Ti2GeSi3 (space group C2), (100) surface, 6.4 Å film
functional: PBE
mean distance to the nearest neighbour: 2.555 Å
distance between the film's outermost nuclei: 4.522 Å
shortest distance between two atoms: 2.518 Å

wurtzite BeO (space group P63mc), neutral O vacancy, 36-atom cell, Be-rich
functional: LDA
remark: doubtful: it includes the strain energy of another functional's geometry
defect formation energy: 2.13 eV